DFT results

Mo2S3Te [C2/m] by HSE06+D3 -> cell parameter a 26.71 angstrom, lattice parameter b 3.220 angstrom, cell parameter along the c axis 5.544 angstrom, density 5.874 g/cc, average nearest-neighbor distance 2.430 angstrom, β angle of the conventional unit cell 99.80 deg
orthorhombic Ge1 Mn4 Os1 [Cmmm, No. 65] by r2SCAN -> cell parameter a 3.968 angstrom, lattice parameter b 10.70 angstrom, cell parameter along the c axis 3.929 angstrom, density 9.611 g/cc, average nearest-neighbor distance 2.644 angstrom, average bond length from Ge to its 12 closest atoms 2.700 angstrom
Pb8Se3Te5 [P-4m2], Au substituting for Pb (site 1 of 4), 1 in 16 by r2SCAN -> cell parameter a 6.374 angstrom, cell parameter along the c axis 12.80 angstrom, average nearest-neighbor distance at the 6-coordinate dopant site 3.132 angstrom, ΔV/V (per-atom volumes) -1.353 %
rhombohedral Co5 Ni1 Pt2 [R3m, No. 160] by r2SCAN -> cell parameter a 2.605 angstrom, cell parameter along the c axis 50.08 angstrom
tetragonal Fe5 Sc1 Ta4 [P4/mmm, No. 123] by PBEsol -> cell parameter a 3.026 angstrom, cell parameter along the c axis 15.26 angstrom, density 12.45 g/cc, average nearest-neighbor distance 2.606 angstrom, shortest nearest-neighbor distance 2.558 angstrom
trigonal C4 Si3 Ti1 [P3m1, No. 156], P_C (site 4 of 8), 3.12% P doping by r2SCAN -> cell parameter a 3.147 angstrom, cell parameter along the c axis 20.88 angstrom, average nearest-neighbor distance at the 4-coordinate dopant site 2.153 angstrom, ΔV/V (per-atom volumes) 1.842 %
tetragonal Ag1 Tb1 Te2 [P-42₁m, No. 113] by PBEsol (remark: not the ground state) -> cell parameter a 6.943 angstrom, cell parameter along the c axis 4.713 angstrom, density 7.631 g/cc, average nearest-neighbor distance 2.889 angstrom, shortest nearest-neighbor distance 2.861 angstrom
monoclinic N11 O1 Ta6 Y3 [Cm, No. 8], well-separated dopants by r2SCAN -> cell parameter a 10.13 angstrom, lattice parameter b 9.392 angstrom, cell parameter along the c axis 10.35 angstrom, minimum distance between the two oxygen atoms 4.843 angstrom
orthorhombic P3 Pd1 Si2 [Imm2, No. 44] by r2SCAN -> cell parameter a 3.546 angstrom, lattice parameter b 11.31 angstrom, cell parameter along the c axis 5.484 angstrom
trirutile-type MgTa₂O₆ by PBEsol -> cell parameter a 4.728 angstrom, cell parameter along the c axis 9.181 angstrom; vs observed: a = 4.713, c = 9.187 Å (trirutile)
SrCu7O12 [Im-3], F substituting for O, 1 in 24 by r2SCAN -> cell parameter a 7.273 angstrom, average nearest-neighbor distance at the 3-coordinate dopant site 2.011 angstrom, ΔV/V (per-atom volumes) 0.800 %
thoreaulite (Ta₂SnO₆), Si_Sn, site fraction 1/4 by HSE06 -> cell parameter a 17.11 angstrom, lattice parameter b 4.848 angstrom, cell parameter along the c axis 5.563 angstrom, average nearest-neighbor distance at the 4-coordinate dopant site 2.048 angstrom, ΔV/V (per-atom volumes) -1.349 %